With HSE06 (partly with r2SCAN force constants) + T-matrix, we obtain for a Pd_C center in 3C-silicon carbide (F-43m) (net charge +2 e) (remark: not checked against measurements; the defect's scattering is probably a little low; a charged defect's resonance can depend on the cell's size; from a small supercell, whose images affect the defect strongly) a minimum resonant phonon-scattering frequency, sharp or broad, from the phase shifts δ(ω) of 2.2 THz.
Calculations on LiRh3 (Imm2) with PBEsol + Boltzmann transport (remark: the same calculation in r2SCAN missed its lab check) yield a ρa(295 K), phonon-limited of 7.66 micro-ohm cm, a b-axis phonon-limited resistivity at 295 K of 18.4 micro-ohm cm, a phonon-limited electrical resistivity along c at 295 K of 12.2 micro-ohm cm and a directionally averaged electron-phonon resistivity at 295 K of 11.2 micro-ohm cm.
With r2SCAN meta-GGA, we obtain for Co substituting for Si at the Σ5 (210)[001] symmetric tilt grain boundary in fluorite NiSi2 (substituting for Si 1.3 Å from the boundary plane, one solute atom per 1.30 nm²) (remark: not checked against measurements) an energy of the segregated solute minus that of the solute on a substitutional site in bulk NiSi2 of -0.25 eV.
Calculations on a C atom (in a molecule with no bond to the surface; bonded to 3 H and C) of intact adsorbed Pt(MeCp)Me3 on amorphous Al2O3 with 7.2 OH per nm² (coverage 0.90 per nm²) with PBEsol ΔSCF on r2SCAN+rVV10 geometries (remark: not checked against measurements; one small patch, and a learned potential made the glass; the surface is metastable, as it has a lower form) yield a core-level C 1s binding-energy shift (relative to C bonded to 3 H and C in gaseous Pt(MeCp)Me3) of -1.24 eV.
Calculations on a Zn atom (bonded to 4 O; 3.22 Å from the defect) at an O vacancy holding two H (charge +2; as one H on metal and a hydroxyl; the missing O was bonded to 2 Ga and 1 Zn; nearest metals Ga at 1.8 Å, Ga at 1.9 Å, Zn at 2.6 Å, Zn at 3.2 Å and Ga at 3.4 Å) in amorphous In-Ga-Zn oxide (In:Ga:Zn = 1:3:6) with r2SCAN meta-GGA (remark: such values missed their lab check; a learned potential made the glass) yield a ⁶⁷Zn quadrupole coupling C_Q (eQV_zz/h) of -27.3 MHz and an asymmetry parameter η of the electric field gradient tensor of 0.87.
Calculations on the gas-phase dissociative ionization e⁻ + WCl5(NHtBu) → WCl5⁺ + NHtBu + 2 e⁻ with ωB97M-V//ωB97X-D3(BJ) (remark: not checked against measurements) yield a thermochemical threshold Eth(0 K) of 10.82 eV.
With r2SCAN+rVV10, we obtain for the band of the Si-O stretch of O bonded to Al and Si (mixed with the Al-O stretch of O bonded to Al and Si; one mode per cell) at the reacting site before the step Al-O-H* + HfCl4 → Al-O-HfCl3* + HCl (earlier: AlMe3 monomer binds at O-H and loses Me as CH4, then H2O replaces the grafted group's Me with OH, releasing CH4 (twice)) on Q³ α-cristobalite SiO2(101) surface (4.9 SiOH nm⁻²) (lateral cell size 1.6 nm²) (remark: not checked against measurements) an IR intensity per cell with the field normal to the surface of 61 km/mol.
Calculations on Ta diffusion along the symmetrical [1-10] tilt boundary (Σ = 3, (112) boundary plane) in body-centred cubic Mo with DFT (PBEsol) (remark: the same calculation in r2SCAN missed its lab check) yield an energy of substitutional Ta relative to the lowest-energy Ta configuration there of 0.00 eV and a relative energy of the substitutional Ta–vacancy pair on Mo sites, referenced to the most stable Ta state there of 2.62 eV.
With HSE06 hybrid DFT, we obtain for a Ca_Al center in aluminum nitride (charge +1, spin 1, about Cs symmetry, nucleus: N with 3 Al at 1.91 to 1.94 Å and 1 Ca at 2.23 Å, with the most spin, mean of 2 alike) a ¹⁴N isotropic hyperfine coupling constant of 11.2 MHz, a ¹⁴N anisotropic hyperfine constant b (A∥ = a + 2b) of 17.9 MHz, a CQ(¹⁴N) of 5.24 MHz, a ηQ of 0.02, a net unpaired spin inside the atomic Voronoi polyhedron of 0.755 electrons and a s-orbital spin population in the atom's PAW sphere of 0.018 electrons.
Calculations on an O atom (bonded to 2 Ga and 1 Zn at 1.84 to 1.94 Å) in a-Ga-Zn-O (cation ratio Ga:Zn = 5:1) (defect-free, melt-quenched sample 5) with r2SCAN meta-GGA (remark: such values missed their lab check; a learned potential made the glass) yield a nuclear quadrupole coupling constant C_Q of ¹⁷O of 5.63 MHz and an asymmetry parameter η of the electric field gradient tensor of 0.20.
With PBEsol on rescaled r2SCAN geometries, we obtain for interstitial B in VC (Fm-3m) (most stable site, B next to 4 C and 4 V, B taken from α-rhombohedral B) (remark: not checked against measurements; run without spin, though r2SCAN would give the crystal moments) an E_sol (no ZPE) of 1.59 eV.
Calculations on an ordered monolayer of the sulfonic acid C8H18O3S (R-SO3H → RSO3* + ½ H2, R = octyl) on bare Pt(111) (4.28 molecules per nm², 2 per cell) with rev-vdW-DF2 (remark: this kind of calculation missed its lab check; such changes were mostly too negative; includes a rearrangement of the surface) yield a ΔΦ of -1.53 eV.
With HSE06 hybrid DFT, we obtain for interstitial O near the interface of amorphous Al2O3 on amorphous In3GaZn2O8 (2.4 Å into the amorphous In3GaZn2O8 from interface 1, bonded to 2 Ga + 1 O at charge +2, bonded to 2 Ga + 1 Zn at charge -2) (remark: one site in one model; the defect moves or rebonds away from this site; this method missed its lab check) an isotropic HFCC (17O) of the atom with the largest spin population, charge state +1 of -52.1 MHz.
Calculations on cyclo[CH(SiCl3)CHCHCHCH](ads) → cyclo[CH(SiCl2)CHCHCHCH](ads) + Cl(ads) on Si/Ti-terminated TiSi2(131) (C54 structure, axes a < b < c) with optB88-vdW//rev-vdW-DF2 (remark: the same calculation in rev-vdW-DF2 missed its lab check) yield a barrier height from the adsorbed reactant to the transition state of 0.44 eV and a TS energy vs. gas-phase reactant of -1.46 eV.
With r2SCAN meta-GGA, we obtain for the Cu_Rh + N_i defect complex in rhodium (Fm-3m) (2.03 Å pair in a 108-site cell, 4 host atoms common to both first shells, N–Rh coordination number 5) (remark: not checked against measurements) an Eb (positive if bound) of 0.174 eV.
Calculations on an O atom (bonded to 2 Ga and 1 Zn; 3.62 Å from the defect) at an O vacancy with one H 3.7 Å away (charge -1; as H on metal; the missing O was bonded to 2 Ga and 1 Zn; the metals nearest to the vacant site are Zn at 1.4 Å, In at 1.9 Å, Zn at 2.3 Å, Ga at 3.0 Å and Zn at 3.3 Å) in amorphous InGaZnO_x (In/Ga/Zn molar ratio 1/1/2) with LAK on r2SCAN geometries (remark: such values missed their lab check; a learned potential made the glass; metals trap two of the electrons, and in HSE06 such forms are almost never as stable as charge +1) yield a nuclear quadrupole coupling constant C_Q of ¹⁷O of 4.61 MHz.